Simulation summary

Formula	System	Method	Remark	Result
TiN(001)/m-HfO2(010)/TiN(001) stack with 3.7 extra O atoms per nm²	O atom (bonded to 1 Si at 1.67 Å and 2 Hf at 2.11 to 2.28 Å; bonded to the added Si; 2.0 Å into the monoclinic HfO2(010) from the electrode's outer plane) at Si on Ti's site (0.4 Å outside the electrode's outer plane) in a stack	LAK ΔSCF on r2SCAN geometries	atoms' shifts narrowly missed their lab check; one small model of the interface	O 1s core-level shift (CLS) referenced to the same atom in the defect-free cell 1.12 eV
polar o-Hf0.5Zr0.5O2 with 6.25% of the cations replaced by Dy and 1.56% of the O sites left vacant as compensation	stress-free, single Hf15Zr15Dy2O63 special quasirandom structure, lowest-barrier path found without constraints for polarization reversal in 32 formula units	HSE06 on r2SCAN+rVV10 geometries	not checked against measurements	ferroelectric switching barrier 39.7 meV per formula unit
amorphous HfO2 with 6.7 OH/nm²	reaction CH3S* + H* → MeSH at a full inhibitor layer of methanethiol (bound by MeSH + OH* → CH3S* + H2O; 3.3 per nm²), simulation cell cross-section 1.19 nm²	r2SCAN+rVV10	this method missed its lab check on layers' densities and losses; one patch of a glass that a learned potential made	energy change of reaction, with the products still adsorbed 0.80 eV; energy change of reaction, with the gaseous product released from the surface 2.21 eV; product desorption energy 1.41 eV
non-crystalline InGaZnO4	O atom (of those within 4 Å) whose 1s level changes most at an O vacancy holding two H (charge 0)	LAK ΔSCF on r2SCAN geometries	not checked against measurements; a learned potential made the glass; some sites aren't minima in HSE06; some sites include a lasting rearrangement of the glass	mean O 1s core-level binding-energy shift over 15 sites (relative to the O mean in the defect-free film) -0.14 eV; shift in O 1s core-electron binding energy (ΔCEBE) from the O average of the film without defects, minimum of 15 sites -0.81 eV; XPS binding-energy shift of O 1s from the oxygen average in the defect-free film (highest value among 15 sites) 1.22 eV; O 1s XPS BE shift variability between sites (1 SD, n = 15) 0.57 eV